Q: What does PBE0-1/3 give for ordered KLi₂Sb₀.₅As₀.₅ (Pmm2)?
A: The volume is 25.2 Å³/atom.

Q: What does DFT (r2SCAN) give for TaNiGa (P6̄2m)?
A: The volume is 14.1 Å³/atom.

Q: What does hybrid DFT (HSE06) give for CaYCuTe3 (P21/m)?
A: The volume is 29.6 Å³/atom.

Task: estimate the DFT (PBEsol) result for Sc4RuCu2Ga (R-3m).
Answer: volume 16.8 Å³/atom